First-principles data

At the r2SCAN level, Mg diffusion along the coincidence interface of Cu(111) with β-Si3N4(0001) (matched at 9:1 surface cells, rotated by 0°, Si3N4 strained by -0.3% and -0.3%) (remark: this method missed its lab check; an idealized interface; may depend on the cell's width) shows a segregation energy relative to the most stable site in bulk Cu (negative = favourable) of -0.78 eV.
At the RPBE level, intergranular diffusion of Co along the Σ9 (114)[1$\bar{1}$0] symmetric tilt boundary in fcc Cu (remark: the same calculation in r2SCAN missed its lab check) shows a segregation energy relative to the most stable site in bulk Cu (negative = favourable) of 0.01 eV.
According to RPBE, Au diffusion along the coincidence interface of Cu(111) with Ti-terminated TiN(111) (matched at 4:3 surface cells, rotated by 30°, TiN strained by -2.4% and -2.4%) (remark: the same calculation in r2SCAN missed its lab check; an idealized interface) has a segregation energy relative to the most stable site in bulk Cu (negative = favourable) of -0.26 eV.
According to PBEsol, O diffusion along the coincidence interface of Cu(111) with Al-terminated wurtzite AlN(0001) (13:9 supercell match, relative rotation 13.9°, with the strain (-2.2% and -2.2%) applied to AlN) (remark: the same calculation in r2SCAN missed its lab check; an idealized interface) has a segregation energy relative to the most stable site in bulk Cu (negative = favourable) of -2.50 eV.
At the r2SCAN+rVV10 level, O diffusion along the coincidence interface of Cu(111) with two sheets of graphene (lattice-matched at 12:13 surface cells with a 16.1° twist, mismatch strain of -1.5% and -1.5% taken up by graphene) (remark: the same calculation in r2SCAN missed its lab check; an idealized interface) shows a segregation energy relative to the most stable site in bulk Cu (negative = favourable) of -1.73 eV.